Simulation summary

Within PBE, Ga2AlPAs2 (space group P3m1) is found to have an electron effective mass of 0.09 m_e.
monoclinic GaTe (space group C2/m) was studied in GLLB-SC, where its electron effective mass equals 0.24 m_e.